| Compound | System | Functional | Remark | log10[k(250 °C)/s⁻¹] for the adsorbed precursor state reacting |
|---|---|---|---|---|
| a-HfO2 slab with 6.7 surface OH per nm² | reaction [C5H13O2Si]* + Ru(EtCp)2 → EtCp* + [C5H13O2Si]Ru(EtCp)* (Ru(EtCp)2 = bis(ethylcyclopentadienyl)ruthenium) at a full inhibitor layer of trimethoxy(propyl)silane (bound by Si(nPr)(OMe)3 + H* → SiC5H13O2* + CH4O; 2.5 per nm²), 1.19 nm² cell, gas at 10 Pa | transition-state theory on ωB97M-V//r2SCAN+rVV10 | not checked against measurements; from a constrained structure, not a true saddle; one patch of a glass that a learned potential made; with estimated vibrations | -33.4 |
| amorphous SiO2 with 4.1 OH per nm² | reaction [C2H3O2]* + Hf(NEtMe)4 → NEtMe* + [C2H3O2]Hf(NEtMe)3 (Hf(NEtMe)4 = tetrakis(ethylmethylamido)hafnium) at a full inhibitor layer of acetic acid (bound by AcOH + OH* → C2H3O2* + H2O; 3.4 per nm²), 1.45 nm² cell, gas at 10 Pa | transition-state theory on optB88-vdW//r2SCAN+rVV10 | not checked against measurements; an unconfirmed saddle; one patch of a glass that a learned potential made; the slab has a lower form; with estimated vibrations | 6.0 |
| amorphous Si3N4 surface with 4.3 NH2 nm⁻² and 4.3 NH nm⁻² | reaction Mo(CO)6 → MoC6O6(NH2)* (in which the surface's Si-N bond parts, with what it took from the surface in brackets) at a full inhibitor layer of benzotriazole (bound by benzotriazole + NH2* → C6H4N3* + NH3; 3.4 per nm²), less one molecule per cell,, 1.16 nm² cell, gas at 10 Pa | transition-state theory on rev-vdW-DF2//r2SCAN+rVV10 | not checked against measurements; from a constrained structure, not a true saddle; its edge-sharing tetrahedra may be unusually reactive; one patch of a glass that a learned potential made; the slab has a lower form; with estimated vibrations | -22.6 |
| Si(100)-(2×1), with one H on each dimer atom | reaction Mo(MeCp)(CO)2(NO) → MoC8H7NO3* (in which the surface's Si-Si bond parts; Mo(MeCp)(CO)2(NO) = dicarbonyl(methylcyclopentadienyl)(nitrosyl)molybdenum), 1.18 nm² cell, gas at 10 Pa | transition-state theory on rev-vdW-DF2//r2SCAN+rVV10 | this method missed its lab check on sticking probabilities; a higher saddle may lie on the way; with estimated vibrations | -10.8 |